According to r²SCAN+rVV10, the band of the O-H stretch of OH bonded to Hf (the higher in wavenumber of 2 such; one mode per cell) at the reacting site after the step O-H* + O-Hf(OH)3* → (O)2Hf(OH)2* + H2O (earlier: HfCl4 binds at O-H and loses Cl as HCl, then H2O replaces the grafted group's Cl with OH, releasing HCl (three times)) on amorphous SiO2 surface model (OH coverage = 4.1 nm⁻²) (computational cell 1.5 nm² in area) (remark: one small patch, and a learned potential made the glass; the product may have lower forms) has a mean bond distance of the stretching bonds of 0.955 Å and a Cartesian spring constant between the bonded atoms along the internuclear axis of 53.2 eV/Å².